DFT results

| formula | symmetry | case | functional | remark | defect-induced change in the 3d binding energy of one zirconium atom 2.7 Å from the center of the defect (initial-state model, relative to the perfect crystal) [eV] | defect-induced change in the 3d binding energy of one zirconium atom 3.4 Å from the center of the defect (initial-state model, relative to the perfect crystal) [eV] | defect-induced change in the 4f binding energy of one hafnium atom 4.3 Å from the center of the defect (initial-state model, relative to the perfect crystal) [eV] | defect-induced change in the 3d binding energy of one zirconium atom 5.3 Å from the center of the defect (initial-state model, relative to the perfect crystal) [eV] |
|---|---|---|---|---|---|---|---|---|
| monoclinic ordered Hf$_{0.5}$Zr$_{0.5}$O$_2$ | #7 | $\mathrm{Al_{Hf}}$–$\mathrm{Al_{Hf}}$, polar orthorhombic phase, alternating Hf/Zr (001) layers, charge state -2 | r²SCAN | such values missed their lab check, which had only other elements | -0.33 | -0.64 | -0.56 | -0.53 |